First-principles data

A molybdenum-on-gallium substitution in wurtzite GaN (spin state with total moment 1 μB for defect charge +2 and 2 μB for defect charge +1) was studied in HISS (remark: from an extrapolated curve; such barriers missed their lab check, and real ones can be far lower), where its classical capture barrier from the configuration-coordinate curves (hole capture at charge +1) equals 0.16 eV.
Within r²SCAN, a free-standing (10-10) slab, 0.94 nm thick, of Ru (P6<sub>3</sub>/mmc) (film of 8 atomic layers, two Ru-terminated surfaces cut 0.78 Å above the underlying layer, conduction along [1-210] at 300 K, site-projected using atomic spheres) (remark: magnetic here, unlike the bulk, perhaps spuriously; functionals differ widely on its moments) is found to have a share of the ballistic conductance (layer 1 from the top) of 14.0 %, a share of the ballistic conductance (layer 2 from the top) of 13.2 %, a share of the ballistic conductance (layer 3 from the top) of 12.3 % and a share of the ballistic conductance (layer 4 from the top) of 10.5 %.
Within r²SCAN, the Ru-H pair (Ru on Al's site and interstitial H) in Al (Fm-3m) (108-site supercell, 1.72 Å apart, sharing no host neighbours, H beside 3 Al) is found to have a shortest H-Al distance of 1.88 Å.
Within ωB97M-V//ωB97X-D3(BJ), the gas-phase dissociative electron attachment e⁻ + CF3COMe → CH3C(O)CF2 + F⁻ (parent molecule: 1,1,1-trifluoroacetone) (remark: not checked against measurements) is found to have a thermochemical threshold energy at 0 K of 1.60 eV.
Within PBEsol, one adsorbed Sb atom on an Ag(111) substrate (remark: not checked against measurements) is found to have an adsorption energy from the free atom (negative if bound) of -2.991 eV.
The reaction N-H* + Ti(NMe2)4 → N-Ti(NMe2)3* + HNMe2 (Ti(NMe2)4 = tetrakis(dimethylamido)titanium) at a full inhibitor layer of acetic acid (bound by AcOH + NH2* → C2H3O2* + NH3; 4.3 per nm²) on amorphous Si<sub>3</sub>N<sub>4</sub> with 4.3×10¹⁴ cm⁻² NH<sub>2</sub> and 4.3×10¹⁴ cm⁻² NH (lateral cell area 1.16 nm², under 10 Pa of gas) was studied in transition-state theory on HSE06-D3(BJ)//r2SCAN+rVV10 (remark: not checked against measurements; its edge-sharing tetrahedra may be unusually reactive; one patch of a glass that a learned potential made; the slab has a lower form; with estimated vibrations), where its log10 of the net rate per site in s⁻¹, ignoring competing reactions (150 °C) equals -14.8, its log10 of the net rate per site in s⁻¹, ignoring competing reactions (250 °C) equals -12.9 and its log10 of the net rate per site in s⁻¹, ignoring competing reactions (350 °C) equals -11.6.
The reaction O-H* + Hf(NEtMe)4 → O-Hf(NEtMe)3* + HNEtMe (first ligand exchange) on hydroxylated monoclinic HfO2(-111), with 2.3 terminal OH and 2.3 bridging OH per nm² (1.31 nm² cell) was studied in RPBE//r2SCAN+rVV10 (remark: not checked against measurements), where its adsorption energy before reaction (negative if bound) equals 1.52 eV, its reaction energy (from the separated reactants to the separated products) equals -0.54 eV, its reaction energy (from the separated reactants to the separated products, at the best site found) equals -0.60 eV and its reaction energy (from the separated reactants to the adsorbed products, before desorption) equals 0.87 eV.
One H2O molecule in non-crystalline SiOₓ of composition x = 1.5 (Si<sub>44</sub>O<sub>66</sub> cell) was studied in r2SCAN+rVV10 (remark: not checked against measurements; the glass is a bond-switching model), where its barrier to permeation (highest point of the easiest path through the glass, relative to the free gas, median over 5 cells) equals 0.22 eV, its barrier to permeation with zero-point energy (highest point of the easiest path through the glass, relative to the free gas, median over 5 cells) equals 0.34 eV, its barrier to diffusion (highest point of the easiest path through the glass, relative to the lowest site, median over 5 cells) equals 0.89 eV and its barrier to diffusion with zero-point energy (highest point of the easiest path through the glass, relative to the lowest site, median over 5 cells) equals 0.91 eV.
Br on Te's site at the coherent twin boundary on (111) in ZnTe (F-43m) (a rotation twin, charge +1) was studied in r²SCAN, where its Bader charge of Br (on the site nearest the fault plane) equals -0.61 e, its distance from Br to its nearest atom (on the site nearest the fault plane) equals 2.804 Å, its Bader charge of Br (far from the fault) equals -0.61 e and its distance from Br to its nearest atom (far from the fault) equals 2.806 Å.
Within r²SCAN, an O atom (bonded to 1 In, 1 Ga and 1 Zn; 3.63 Å from the defect) at an O vacancy holding one H (charge -1; as H on metal; the missing O was bonded to 2 In, 1 Ga and 1 Zn; nearest metals Zn at 1.8 Å, In at 1.8 Å, Ga at 1.9 Å, In at 2.7 Å and Ga at 3.3 Å) in a-InGaZnO<sub>4</sub> (cooling rate 270 K/ps) (remark: not checked against measurements; a learned potential made the glass; it may ionize in a larger cell; metals trap two of the electrons, and in HSE06 such forms are almost never as stable as charge +1; includes a lasting rearrangement of the glass; without the cell's charged background, about 0.2 eV higher per unit of positive charge; with the core hole its sign may differ) is found to have an initial-state O 1s binding-energy shift (relative to its element's mean in the defect-free film) of 0.23 eV and an initial-state O 1s binding-energy shift (relative to the same atom without the defect) of 0.24 eV.
Within LC-ωPBE-D3(BJ)/SMD//B3LYP-D4, the aqueous cleavage of the B-O bond of [B(OH)F2-OSiH3]⁻ (a cluster model of borosilicate glass) by HF (dissociative reaction path, 1 M etchant, 3 added explicit waters) (remark: this method missed its lab check; the change with temperature is unreliable; rough, as its top isn't a saddle) is found to have a log10 of the Eyring rate per bond in s⁻¹ (80 °C, 1 mol/L of etchant) of -0.2.
Within PBE0-D3(BJ), the gas-phase reaction GeCl3(OtBu) → GeCl3(OH) + Me2C=CH2 (remark: not checked against measurements) is found to have an activation enthalpy at 298 K (one step) of 190.0 kJ/mol and an activation entropy at 298 K and 1 bar (one step) of 18 J/(mol K).
the Σ3 (55-1)/(117)[1-10] asymmetric tilt grain boundary in diamond-cubic Si was studied in r²SCAN (remark: may depend on the cell's size), where its shortest Si-Si distance equals 2.31 Å.
An O atom (bonded to 1 In and 3 Zn; 3.06 Å from the defect) at interstitial H (charge -1; as a hydroxyl; nearest metals Zn at 2.3 Å, Zn at 2.4 Å, Zn at 2.5 Å, In at 2.5 Å and Zn at 2.7 Å) in amorphous In-Ga-Zn oxide (In:Ga:Zn = 2:1:3) was studied in r²SCAN (remark: such values missed their lab check; a learned potential made the glass; it may ionize in a larger cell; metals trap two of the electrons, and in HSE06 such forms are almost never as stable as charge +1; includes a lasting rearrangement of the glass; the sign means little, as η is near 1), where its quadrupole coupling C_Q of ¹⁷O equals 1.62 MHz and its field-gradient asymmetry η equals 0.96.
Within LAK on r2SCAN geometries, an In atom (bonded to 5 O; 3.95 Å from the defect) at interstitial H (charge -1; as a hydroxyl; nearest metals Zn at 2.3 Å, Zn at 2.4 Å, In at 2.5 Å, Ga at 2.6 Å and Ga at 2.8 Å) in amorphous In-Ga-Zn oxide (In:Ga:Zn = 1:1:2) (remark: such values missed their lab check, which had only other elements; a learned potential made the glass; it may ionize in a larger cell; metals trap two of the electrons, and in HSE06 such forms are almost never as stable as charge +1; the sign means little, as η is near 1) is found to have a quadrupole coupling C_Q of ¹¹⁵In of -134 MHz.
decomposition of adsorbed CC(O)CC(C)O to adsorbed CC(C)O and adsorbed CCO on the Mo(321) surface was studied in RPBE//rev-vdW-DF2, where its activation barrier from the adsorbed reactant equals 1.19 eV.
Within ωB97M-V//r2SCAN+rVV10, HNMe2 adsorbed on bare rutile TiO2(110) (non-dissociative adsorption, θ = 0.87 nm⁻²) (remark: depends on the slab's thickness) is found to have an adsorption energy (negative if bound) of -1.82 eV.
Within RPBE, a single Ru adatom on W(110) under 1.5% of biaxial compression (remark: not checked against measurements) is found to have a hopping diffusion barrier in the easiest direction of 0.827 eV.
Within RPBE//r2SCAN+rVV10, the reaction 1/2 Br2(g) → Br(surface) on clean Pt(111) surface after uptake of 1.2 Br atoms/nm² (0.80 nm² supercell) (remark: r2SCAN+rVV10 missed its lab check; r2SCAN+rVV10's magnetism here may be an artefact) is found to have a mean reaction energy (from zero up to this coverage) of -0.96 eV.
the gas-phase dissociative electron attachment e⁻ + 4-FC6H4NH2 → C6H5FN (SMILES [NH]c1ccc(F)cc1) + H⁻ (parent molecule: 4-fluoroaniline) was studied in r2SCAN-D4//ωB97X-D3(BJ) (remark: not checked against measurements), where its thermochemical threshold energy at 0 K equals 2.96 eV.
Si–Si bond scission by OH⁻ in water for the silicon model cluster Si(OH)<sub>3</sub>–SiH<sub>3</sub> (2 additional explicit H₂O, etchant at 1 mol L⁻¹, associative reaction path) was studied in ωB97M-V/SMD//B3LYP-D4 (remark: this method missed its lab check), where its gas-phase electronic part of the Gibbs energy barrier at 25 °C equals 26.5 kJ/mol, its continuum solvation part of the Gibbs energy barrier at 25 °C equals 15.1 kJ/mol, its zero-point part of the Gibbs energy barrier at 25 °C equals -0.9 kJ/mol, its thermal enthalpy part of the Gibbs energy barrier at 25 °C equals -3.3 kJ/mol and its entropic (-TΔS) part of the Gibbs energy barrier at 25 °C equals 8.4 kJ/mol.
the transition state in the aqueous cleavage of the As-O bond of As(OH)2-OAs(OH)2 (a cluster model of the native oxide of a III-V compound of As) by HCl (3 further explicit waters, etchant at 1 mol/L, its parts already together, direct path with no adduct; at this point: As-Cl forms, As-O breaks and H transfer) was studied in ωB97M-V/SMD//B3LYP-D4, where its As-O Wiberg bond order (bond to the leaving group) equals 0.46, its intrinsic atomic orbital charge on the central As equals 1.28 e, its intrinsic atomic orbital charge on the leaving O equals -0.82 e and its As-Cl Wiberg bond order (forming bond) equals 0.40.
Within B2GP-PLYP-D3(BJ)//ωB97X-D3(BJ), the gas-phase dissociative ionization e⁻ + Zn(dmae)2 → Zn(dmae)⁺ + dmae + 2 e⁻ (dmae: 2-dimethylaminoethoxo) (remark: not checked against measurements) is found to have a thermochemical threshold energy at 0 K of 10.91 eV.
Within ωB97M-V//r2SCAN+rVV10, the etch reaction HfO2(s) + 4 CH3COOH(g) → Hf(CH3COO)4(g) + 2 H2O(g) of bulk HfO2 (P21/c) (remark: only r2SCAN+rVV10 has a lab check's verdict) is found to have an overall reaction energy per atom removed of 0.36 eV.